First-principles data

reaction Rh(CH2CHCHCH2)(Cp)* → Rh(CH2CHCCH2)(Cp)* + H* on Rh(211) precovered with 1.7 (Cp) per nm², A = 1.78 nm² by rev-vdW-DF2 (remark: this method missed its lab check on clean surfaces' barriers; the layer rearranges into a higher form than its reference, and a lower one may exist; the search may have missed a lower arrangement of the layer) -> activation barrier from the adsorbed reactant 0.62 eV, energy of the transition state relative to the gas-phase reactant -2.12 eV
gaseous ZnEtF, name: ethylfluorozinc by binary-encounter-Bethe (BEB) theory on G0W0 levels//ωB97X-D3(BJ) (remark: not checked against measurements) -> electron energy at the peak of the ionization cross section 92 eV